According to ωB97M-V/C-PCM//B3LYP-D4, Si-Si scission by F⁻(aq) (Si model cluster: Si(SiH3)F2-SiH3) (no further explicit waters, etchant at 1 mol/L, associative path) (remark: this method missed its lab check; with so few waters the separated reactants lie too high, so the etchant seems too reactive) has a Gibbs free energy of association of the separated reactants into the reactant complex at 25 °C of 16.4 kJ mol⁻¹, a ΔG of the adduct intermediate with respect to the separate reactants at 25 °C of -94.5 kJ mol⁻¹ and a ΔGPC relative to isolated reactants (T = 25 °C) of -31.3 kJ mol⁻¹.

According to r²SCAN-D4/SMD//B3LYP-D4, the aqueous cleavage of the Si-Si bond of SiH(OSiH3)(SiH3)-SiH3 (a cluster model of silicon's native oxide) by OH⁻ with N(CH3)4⁺ (with 3 extra water molecules treated explicitly, 1 mol L⁻¹ preassembled etchant, via an associative pathway) (remark: this method missed its lab check) has a Gibbs free energy of association of the separated reactants into the reactant complex at 25 °C of 25.2 kJ mol⁻¹, a Gibbs free energy of the first intermediate (adduct) relative to the separated reactants at 25 °C of 7.3 kJ mol⁻¹, a relative Gibbs energy of TS2 (Si-Si cleavage, 25 °C, separated reactants = 0) of 17.4 kJ mol⁻¹, a second-intermediate free energy referenced to the free reactants (bond broken, entering group bonded to the centre, 25 °C) of 0.1 kJ mol⁻¹ and a ΔGPC relative to isolated reactants (T = 25 °C) of -101.9 kJ mol⁻¹.

According to LC-ωPBE-D3(BJ)/SMD//B3LYP-D4, aqueous-phase scission of the germanium–oxygen bond in Ge(OH)3-OGe(OH)3 (a molecular model for GeO2) by the HF2⁻ ion (plus 6 explicit H2O, etchant conc. 1 M, proceeding associatively) (remark: this method missed its lab check) has a Gibbs free energy of association of the separated reactants into the reactant complex at 25 °C of 9.5 kJ mol⁻¹, a Gibbs free energy of the first transition state (Ge-F bond formation) relative to the separated reactants at 25 °C of 19.7 kJ mol⁻¹, a Gibbs free energy of the first intermediate (adduct) relative to the separated reactants at 25 °C of 6.0 kJ mol⁻¹, a free energy of the hydrogen-transfer transition state TS2 with respect to the isolated reactants at 25 °C of 17.4 kJ mol⁻¹, a G_rel of intermediate 2 (adduct, 25 °C, reference: reactants at infinite separation) of 18.3 kJ mol⁻¹ and a ΔGPC relative to isolated reactants (T = 25 °C) of -14.8 kJ mol⁻¹.

At the ωB97M-V/SMD//B3LYP-D4 level, the aqueous cleavage of the Si-N bond of Si(OPO(OH)2)(OH)2-NHSiH3 (a cluster model of nitride in phosphoric acid) by HO2⁻ (keeping its O-O bond) (plus 3 explicit H2O, etchant conc. 1 M, proceeding associatively) (remark: this method missed its lab check) shows a Gibbs free energy of association of the separated reactants into the reactant complex at 25 °C of -90.6 kJ mol⁻¹, a G_rel of the 1st TS (Si–O formation with 2-fold H transfer, 25 °C, separated reactants as reference) of -34.4 kJ mol⁻¹, a ΔG of the adduct intermediate with respect to the separate reactants at 25 °C of -77.8 kJ mol⁻¹, a Gibbs energy of the Si–N cleavage transition state (TS2) at 25 °C measured from the reactants at infinite separation of -64.2 kJ mol⁻¹ and a ΔGPC relative to isolated reactants (T = 25 °C) of -100.7 kJ mol⁻¹.

According to ωB97M-V/SMD//B3LYP-D4, Si–H bond cleavage in SiF3-H by NH2O⁻ in aqueous solution (plus 3 explicit H2O, etchant conc. 1 M, proceeding associatively) (remark: this method missed its lab check) has a Gibbs free energy of association of the separated reactants into the reactant complex at 25 °C of 35.2 kJ mol⁻¹, a Gibbs free energy of the first intermediate (adduct) relative to the separated reactants at 25 °C of -73.4 kJ mol⁻¹, a Gibbs energy of the Si–O bond-forming transition state (TS2) at 25 °C measured from the reactants at infinite separation of -53.9 kJ mol⁻¹, a G_rel of intermediate 2 (adduct, 25 °C, reference: reactants at infinite separation) of -54.0 kJ mol⁻¹, a G(TS3, H transfer) − G(isolated reactants) at 25 °C of -51.8 kJ mol⁻¹ and a Gibbs free energy of the third intermediate (adduct) relative to the separated reactants at 25 °C of -70.7 kJ mol⁻¹.

At the r²SCAN-D4/SMD//B3LYP-D4 level, the aqueous-phase hydrolysis of the Si-O linkage by H3O⁺ in the Si(CH3)(OH)2-OSiH3 cluster representing a low-κ organosilicate dielectric (no further explicit waters, etchant at 1 mol/L, associative path) (remark: this method missed its lab check; with so few waters the separated reactants lie too high, so the etchant seems too reactive) shows a Gibbs free energy of association of the separated reactants into the reactant complex at 25 °C of -13.1 kJ mol⁻¹, a Gibbs free energy of the first transition state (Si-O bond formation) relative to the separated reactants at 25 °C of 67.4 kJ mol⁻¹, a ΔG of the adduct intermediate with respect to the separate reactants at 25 °C of 54.9 kJ mol⁻¹, a Gibbs energy of the Si–O cleavage transition state (TS2) at 25 °C measured from the reactants at infinite separation of 58.0 kJ mol⁻¹ and a ΔGPC relative to isolated reactants (T = 25 °C) of 18.9 kJ mol⁻¹.

At the r²SCAN-D4/SMD//B3LYP-D4 level, the aqueous reaction of water with the TiO2 model cluster Ti(OH)3-OTi(OH)3 that breaks the Ti–O bond (no additional explicit H2O molecules, 1 mol/L etchant, hydrolytic route) (remark: this method missed its lab check; includes the metal's uptake of water; the metal may hold too few waters; forms with a further bridge, which can be much lower, were left out) shows a Gibbs free energy of association of the separated reactants into the reactant complex at 25 °C of -0.9 kJ mol⁻¹, a Gibbs energy of the activated complex for titanium–oxygen bond rupture minus that of the isolated reactants at 25 °C of 42.6 kJ mol⁻¹ and a ΔGPC relative to isolated reactants (T = 25 °C) of 29.5 kJ mol⁻¹.

According to DLPNO-CCSD(T)/CBS//B3LYP-D4 plus ωB97M-V/SMD solvation, the aqueous cleavage of the Si-C bond of Si(OH)3-CH2SiH3 (a cluster model of SiC or SiCO) by HF2⁻ (3 further explicit waters, etchant at 1 mol/L, associative path) (remark: this method missed its lab check) has a Gibbs free energy of association of the separated reactants into the reactant complex at 25 °C of 13.9 kJ mol⁻¹.

According to PBE0-D3(BJ)/SMD//B3LYP-D4, the aqueous cleavage of the Si-Si bond of Si(OH)3-Si(SiH3)3 (a cluster model of silicon) by OH⁻ (3 further explicit waters, etchant at 1 mol/L, associative path) (remark: this method missed its lab check) has a Gibbs free energy of association of the separated reactants into the reactant complex at 25 °C of -22.5 kJ mol⁻¹, a free energy of TS1 (Si–O formation with H transfer) relative to the isolated reactants at 25 °C of 41.7 kJ mol⁻¹, a Gibbs free energy of the first intermediate (adduct) relative to the separated reactants at 25 °C of 10.0 kJ mol⁻¹, a second-intermediate free energy referenced to the free reactants (bond broken, entering group bonded to the centre, 25 °C) of -49.7 kJ mol⁻¹, a G(TS3, H transfer) − G(isolated reactants) at 25 °C of -30.9 kJ mol⁻¹ and a ΔGPC relative to isolated reactants (T = 25 °C) of -81.7 kJ mol⁻¹.